First-principles data

r2SCAN+rVV10 shifted to the HSE06 gap gives tetragonal Ra2AmS6 in P4_2/nmc a real part of the refractive index at 589 nm with the electric field perpendicular to c of 1.43 and a refractive index at 589 nm for light polarized along c of 2.28.
DFT-r2SCAN predicts that orthorhombic La2Ir2Al in Immm has an interband imaginary permittivity ε″ at 0.5 eV of 59, an interband imaginary permittivity ε″ at 0.75 eV of 38, an interband imaginary permittivity ε″ at 1 eV of 32, an interband imaginary permittivity ε″ at 1.25 eV of 27, an interband imaginary permittivity ε″ at 1.5 eV of 20 and an interband imaginary permittivity ε″ at 2 eV of 14.